1. amorphous InGaZnO4, O atom (bonded to 2 In, 1 Ga and 1 Zn; 3.26 Å from the defect) at interstitial H (charge -1; as a hydroxyl; nearest metals Zn at 2.2 Å, Ga at 2.2 Å, Ga at 2.6 Å, Zn at 2.8 Å and In at 3.1 Å): r²SCAN (remark: not checked against measurements; a learned potential made the glass; metals trap two of the electrons, and in HSE06 such forms are almost never as stable as charge +1; includes a lasting rearrangement of the glass; without the cell's charged background, about 0.2 eV higher per unit of positive charge; with the core hole its sign may differ) O 1s BE shift (initial state only) vs. mean O BE of the defect-free film 0.05 eV, initial-state O 1s core-level binding energy shift relative to the same atom in the defect-free structure -0.33 eV